Calculated properties

- Ag1 In5 Te8 [P-42m]: r2SCAN+rVV10 proportion of κ_lat due to interband phonon tunnelling at 300 K (r2SCAN with vdW interactions) 5 %, mean relative phonon linewidth at 300 K (dispersion-corrected r2SCAN) 1.7 %, phonon mean free path at 50% cumulative lattice thermal conductivity at 300 K (BTE, r2SCAN) 31.8 nm, isotopically pure average lattice thermal conductivity at 300 K (r2SCAN, BTE) 1.81 W m⁻¹ K⁻¹, four-phonon contribution to the total scattering rate of heat-carrying phonons at 300 K (BTE, r2SCAN) 18 %, largest principal value of the r2SCAN BTE lattice thermal conductivity tensor at 300 K 2.16 W m⁻¹ K⁻¹
- KBa4Bi3O [I4/mcm]: r2SCAN+rVV10 proportion of κ_lat due to interband phonon tunnelling at 300 K (r2SCAN with vdW interactions) 9 %, mean relative phonon linewidth at 300 K (dispersion-corrected r2SCAN) 1.8 %, phonon mean free path at 50% cumulative lattice thermal conductivity at 300 K (BTE, r2SCAN) 27.1 nm, isotopically pure average lattice thermal conductivity at 300 K (r2SCAN, BTE) 1.01 W m⁻¹ K⁻¹, four-phonon contribution to the total scattering rate of heat-carrying phonons at 300 K (BTE, r2SCAN) 15 %, largest principal value of the r2SCAN BTE lattice thermal conductivity tensor at 300 K 1.04 W m⁻¹ K⁻¹